Calculated properties

We ran r²SCAN on rhombohedral Ca$_{3}$RhO$_{6}$ [R$\bar{3}$] (at 600 K) and found that its a-axis κ$_{ph}$ within one 100 nm crystallite is 3.0 W/mK, its lattice thermal conductivity along the b axis within a single 100 nm grain is 3.0 W/mK and its grain-interior phonon thermal conductivity parallel to c at 100 nm grain size is 2.5 W/mK.
When trigonal TmAgP$_{2}$Se$_{6}$ [P$\bar{3}$1c] is calculated with r2SCAN and r2SCAN+rVV10, the low-frequency dielectric constant is 11.2.
When electrons as charge carriers in hexagonal La$_{2}$O$_{3}$ [P$\bar{3}$m1] is calculated with r2SCAN + spin-orbit coupling, the Seebeck coefficient S at T = 300 K and doping concentration 1e+18 cm⁻³ is -664 μV/K, the Seebeck coefficient S at T = 300 K and doping concentration 1e+19 cm⁻³ is -467 μV/K, the Seebeck coefficient S at T = 300 K and doping concentration 1e+20 cm⁻³ is -280 μV/K and the Seebeck coefficient S at T = 300 K and doping concentration 1e+21 cm⁻³ is -126 μV/K.
When orthorhombic Ca$_{3}$AlSb$_{3}$ [Pnma] (at 300 K) is calculated with r2SCAN+rVV10, the median free path of the heat carriers is 29 nm, the median velocity of the phonons responsible for heat conduction is 2.2 km/s and the thermal-conductivity-weighted median phonon lifetime is 13 ps.
We ran r2SCAN + spin-orbit coupling on hole carriers in orthorhombic Sn$_{3}$GeO$_{8}$ [Immm] and found that its Seebeck coefficient S at T = 300 K and doping concentration 1e+18 cm⁻³ is 544 μV/K, its Seebeck coefficient S at T = 300 K and doping concentration 1e+19 cm⁻³ is 347 μV/K, its Seebeck coefficient S at T = 300 K and doping concentration 1e+20 cm⁻³ is 164 μV/K and its Seebeck coefficient S at T = 300 K and doping concentration 1e+21 cm⁻³ is 50 μV/K.
When V3O7 [Pmmn] (at 600 K) is calculated with r2SCAN+U+rVV10, the median speed of heat-carrying phonons along the highest-κ direction is 3.1 km/s and the median lifetime of phonons carrying heat along the best-conducting direction is 3.5 ps.
We ran r2SCAN+U and HSE06 on orthorhombic NiTeO$_{3}$ [Pnma] and found that its electronic part of the relative permittivity (ε$_{el}$) is 5.04, its ε$_{ion}$ is 10.5, its index of refraction is 2.24, its linear birefringence is 0.156, its sub-bandgap reflectance is 0.147 and its clamped-ion polarisability is 8.04 Å³ per formula unit.
We ran r²SCAN on rhombohedral BiSc(BO$_{3}$)$_{2}$ [R$\bar{3}$] and found that its upper limit of the phonon spectrum is 1354 cm^-1, its highest LO phonon frequency at Γ is 1354 cm^-1, its average phonon wavenumber is 497 cm^-1, its θ$_{D}$ (from mean phonon frequency) is 953 K, its widest gap in the phonon density of states is 262 cm^-1 and its zero-point vibrational energy is 92.4 meV/atom.
When orthorhombic La$_{3}$AlS$_{6}$ [Cmc2$_{1}$] (at 300 K) is calculated with r2SCAN+rVV10, the 100 × F$_{cubic}$/F$_{harmonic}$ at classical thermal displacements is 18, the % of heat-carrying phonon scattering from 4ph processes is 4 and the coherences' conductivity κ$_{C}$ as a percentage of total lattice thermal conductivity is 5.
We ran r²SCAN on rhombohedral SrLa$_{2}$HfO$_{6}$ [R3] and found that its band center of the strongest IR absorption is 305 cm^-1, its intensity of the strongest infrared line is 3686 km/mol, its total integrated IR intensity is 9272 km/mol and its highest LO frequency of the IR-active modes is 639 cm^-1.
When Ba4CaSe5 [R-3m] (at 300 K) is calculated with r2SCAN+rVV10, the phonon frequency below which 50% of the heat is carried for a grain size of 100 nm is 60 cm^-1 and the phonon frequency below which 90% of the heat is carried for a grain size of 100 nm is 104 cm^-1.
We ran r²SCAN on trigonal SrZrTeO$_{6}$ [P312] (at 600 K) and found that its median free path of the heat carriers is 11 nm, its median velocity of the phonons responsible for heat conduction is 2.5 km/s and its thermal-conductivity-weighted median phonon lifetime is 4.4 ps.